Formula & Symmetry & Case & Method & Remark & Result \\
\hline
monoclinic ZrO2 & P21/c & Al on Zr's site next to La on Zr's site, charge -1, spin 1/2, about C1 symmetry, nucleus: Zr with 7 O at 2.03 to 2.36 Å, 2.15 Å from the atom with the most spin & PBEsol on HSE06 geometries & this charge is never the stable one & quadrupole coupling eQVzz/h of ⁹¹Zr -39.2 MHz; net spin on the atom (in its Voronoi cell) -0.013 electrons \\
ordered Hf0.5Zr0.5O2 & Pc & (W_Hf–F_O) defect complex, polar orthorhombic phase, Hf and Zr in alternate (001) planes, charge -1, spin 1, on the O site with 2 Hf and 1 Zr at a mean 2.11 Å, about C1 symmetry, nucleus: Zr with 7 O at 2.04 to 2.28 Å, 3.39 Å from the atom with the most spin & PBEsol on HSE06 geometries & not checked against measurements & quadrupole coupling eQVzz/h of ⁹¹Zr 17.2 MHz \\